r²SCAN+D3(BJ) predicts that a sheet of gamma-GaSe (space group R3m) (2 layers) has a cleavage energy of 0.27 J/m2.
HSE06@PBE predicts that LaYGeO$_{5}$ (space group Pc) has a calculated widest gap near the Fermi level of 5.557 eV and a calculated gap between filled and empty levels of 5.557 eV.
rVV10 gives WMoTe4 (space group Cm) a mean spacing of the layers of 7.125 Å.
DFT (PBEsol) gives a free-standing 2D crystal of Ga$_{2}$TeSe (remark: doubtful) an ionization energy of 5.60 eV.